DFT results

RuMo2IrSi8 (ruthenium molybdenum iridium silicide) (Cmmm) by r²SCAN (remark: doubtful: it includes the strain energy of another functional's geometry) → energy of mixing from RuMo3Si8 and RuIr3Si8 in the Cmmm structure 29.18 meV/atom
RuMoIr2Si8 (ruthenium molybdenum iridium silicide) (P2/m) by GGA-PBEsol (remark: doubtful: the cell and its end members may not have kept one structure) → energy of mixing from RuMo3Si8 and RuIr3Si8 in the Cmmm structure 83.90 meV/atom